| compound | symmetry | method | remark | bulk modulus [GPa] | measured |
|---|---|---|---|---|---|
| CaCdO$_4$Zn$_2$ | Pm | SevenNet-0 (machine-learned potential) | - | 81 | - |
| Ag$_2$Se | I4/mmm | SevenNet-0 (machine-learned potential) | doubtful | 54 | - |
| NbW3S4Se4 | Pm | GFN1-xTB (tight binding) | - | 57 | - |
| CdI2-type I$_2$Mg | - | PBE+rVV10L | - | 14 | - |
| AsGaIn$_2$Sb$_2$ | Imm2 | GGA-PBEsol | - | 49 | - |
| cubic F$_2$Sr | - | MACE-MPA-0 (machine-learned potential) | - | 64 | bulk modulus = 74 GPa |
| B1 InN | - | r2SCAN+SOC | - | 190 | bulk modulus = 170 GPa (rocksalt) |
| Gd$_2$O$_3$ | P$\bar{4}$m2 | GGA-PBEsol | - | 112 | Gd2O3 (C-type cubic, Ia-3): bulk modulus = 134 GPa (B0' fixed at 4) |